Calculated properties

La4TeSe3Cl4 in #42 by r2SCAN (remark: doubtful) => hole mass (harmonic mean over directions) 0.595 m_e
Li2CsSbBr6 in #148 by WC => hole mass (harmonic mean over directions) 2.635 m_e
ZrPtPb in F-43m by GLLB-SC => hole mass (harmonic mean over directions) 0.301 m_e
GaLiSbH in #156 by PBEsol => hole mass (harmonic mean over directions) 0.157 m_e